Q: What does MACE-MPA-0 (machine-learned potential) give for InAl2As3 (P3m1) (-1% biaxial strain in the (0001) plane)?
A: The ΔE vs. the undeformed cell is 2.203 meV/atom and the average of the two in-plane principal stresses (tension taken as positive) is -1.426 GPa.

Task: estimate the r2SCAN result for BaCuRuAs2 (I-4m2) (+1.5% biaxial strain in the (001) plane, other dimensions held) (remark: doubtful).
Answer: ΔE vs. the undeformed cell 4.624 meV/atom